Q: What does GFN1-xTB (tight binding) give for rhombohedral HfSi5N8 [R-3m]?
A: The hole conductivity effective mass (directional harmonic mean) is 1.017 m0, the Voigt–Reuss–Hill shear modulus is 153.5 GPa, the E_VRH is 374.6 GPa, the C11 is 435.3 GPa and the C12 is 94.63 GPa.